{"formula": "Ag4Al", "sg": "I4/m", "xc": "PET-OMAD-S (machine-learned potential)", "E_f [eV atom⁻¹]": -0.1}
{"formula": "Zr3MoRu2", "sg": "P4/mmm", "xc": "LDA", "E_f [eV atom⁻¹]": -0.4}
{"formula": "ordered GaP0.2As0.6Sb0.2", "sg": "Imm2", "xc": "r²SCAN", "E_f [eV atom⁻¹]": -0.4}
{"formula": "K2Na2ZrS3Se", "sg": "Cm", "xc": "r²SCAN", "E_f [eV atom⁻¹]": -1.5}
{"formula": "Rh2ZnSi", "sg": "P4/mmm", "xc": "HSE06", "E_f [eV atom⁻¹]": -0.9}
{"formula": "ordered HgS0.75Se0.25", "sg": "I4/mmm", "xc": "r2SCAN+SOC", "E_f [eV atom⁻¹]": -0.1}
{"formula": "SrCaMgGa", "sg": "F-43m", "xc": "r²SCAN", "E_f [eV atom⁻¹]": -0.2}
{"formula": "ordered HfPtSe3.5Te0.5", "sg": "P3m1", "xc": "LDA", "remark": "doubtful: it includes the strain energy of another functional's geometry", "E_f [eV atom⁻¹]": -0.8}
{"formula": "Sc3ZrTi2Co6", "sg": "Cmmm", "xc": "r²SCAN", "remark": "doubtful", "E_f [eV atom⁻¹]": -0.4}
{"formula": "Sc3AuGa2", "sg": "P4/mmm", "xc": "PBEsol", "E_f [eV atom⁻¹]": -0.7}
{"formula": "MoAl5", "sg": "R-3c", "xc": "PBEsol", "E_f [eV atom⁻¹]": -0.2}
{"formula": "ordered YPd2Sn0.5Si1.5", "sg": "Amm2", "xc": "PET-OMat-S (machine-learned potential)", "E_f [eV atom⁻¹]": -0.9}